{"compound": "monoclinic VP2O7", "space_group": "P2_1", "method": "r2SCAN+U", "remark": "the magnetic order is undecided", "magnetic moment [Bohr magnetons per atom]": 0.10}